Simulation summary

At the r²SCAN+rVV10 level, ordered Hg0.5Cd0.5Br2 (P-4m2) shows a distance to the next valence band of 0.00 eV.

According to DFT (r2SCAN), YAgZnF6 (P-31c) has a distance to the next valence band of 0.00 eV.